Calculated properties

According to LDA, CsGdS4 (P4/nbm) has a depth of absorption at 30.4 nm by TDDFT of 48.5 nm, a depth of absorption at 58.4 nm by TDDFT of 12.8 nm, a reflectance at 30.4 nm by TDDFT of 0.52 %, a reflectance at 58.4 nm by TDDFT of 10.4 % and a depth of absorption at 30.4 nm over that at 58.4 nm of 3.8.
At the r²SCAN+rVV10 level, Tc2BaAs2 (Amm2, orthorhombic) shows a density of 6.50 g/cm³, a cohesive energy of 5.00 eV/atom and a states at Fermi level of 0.655 per eV per atom.